Bi2Te2Se0.6S0.4 (R-3m, #166), statistically disordered mixed crystal / HSE06 / theoretical energy gap 0.72 eV
(101)-oriented V2C surface (Pnma, #62), outermost layer V, subsurface V and V / r2SCAN / isotropic surface stress f (tensile positive) 1.4 N/m
D019 WCo3 (P63/mmc), dilute Ba solute / r2SCAN (remark: it replaces W) / E_sol at the solubility limit 5.44 eV / solute-induced volume change 11.4 Å³ per solute atom
ZnTe, Ta_i migration, +1 charge state, unpaired electrons: 2 / RPA+ on HSE06's orbitals (remark: The search reached its limit of time before it had tried every likely hop, so a lower path is likelier than usual; this method missed its lab check) / energy barrier for migration in three dimensions 1.28 eV
(Sc0.375Gd0.625)2O3 (Ia-3, #206), statistically disordered mixed crystal / r2SCAN / mixing enthalpy ΔH_mix 43.3 meV/atom / Ω (regular solution model) 0.462 eV per shared site / density ρ 6.49 g/cm³ / volume expansion relative to Vegard's rule 0.1 %
(100)-oriented Ta2NiMg2O8 surface (C2/c, #15), outermost layer Mg, subsurface O / r2SCAN+U / magnetic moment within the atomic spheres of the uppermost Ni atoms 1.71 Bohr magnetons
(110)-oriented pyrite-type MgTe2 surface (Pa-3, #205), outermost layer Te, subsurface Mg2Te2, from the bulk band edges / HSE06 / ionization energy 5.55 eV
(001)-oriented monoclinic ErO2H surface, outermost layer O, subsurface H, from the bulk band edges / r2SCAN (remark: 4f levels left out) / ionization energy 4.82 eV